Simulation summary

Al2 Ga1 N3 (space group P3m1) | PBE | cell volume per atom: 11.1 A^3/atom